Ti on Hf's site in HfO2 (space group Pca21) (charge -2, spin 1, about C1 symmetry, nucleus: O with 3 Hf at 2.03 to 2.14 Å, 3.55 Å from the atom with the most spin) was studied in DFT-HSE06 (remark: the electron may be partly the host's own), where its isotropic ¹⁷O hyperfine coupling a equals -2.55 MHz, its axial ¹⁷O hyperfine coupling b (A∥ = a + 2b) equals -0.60 MHz, its quadrupole coupling eQVzz/h of ¹⁷O equals 1.59 MHz, its field-gradient asymmetry η equals 0.49, its net spin on the atom (in its Voronoi cell) equals 0.012 electrons and its net s spin on the atom (in its PAW sphere) equals 0.001 electrons. Within HSE06-D3(BJ)//r2SCAN+rVV10 with a ωB97M-V cluster correction, the etch step (*O)2SiF2 + HCl(g) + NH3(g) → (*O)SiClF2 + *OH + NH3(g) (HCl breaking the Si-O back bond, with NH3 as the proton's relay; once the site has reacted with 1 HF) on amorphous SiO2 surface with a coverage of 4.1 OH/nm² (at the Si that starts bonded to F at 1.57, F at 1.58, O at 1.60 and O at 1.61 Å, whose 1.61 Å bond breaks, 1.45 nm² cell) (remark: r2SCAN+rVV10 missed its lab check on barriers; a higher saddle may lie on the way; one patch of a glass that a learned potential made; one site of one small amorphous model; the product is barely a minimum; the saddle covers only a later part of the step; the saddle covers only part of the step; the surface is metastable, as it has a lower form) is found to have a reverse barrier (from the adsorbed products) of 0.02 eV.